Simulation summary

TiP2S6 (space group Fdd2, no. 43) by r2SCAN meta-GGA → E above hull 0.0 meV atom⁻¹, cohesive energy per atom 3.94 eV/atom, ρ 2.12 g/cm³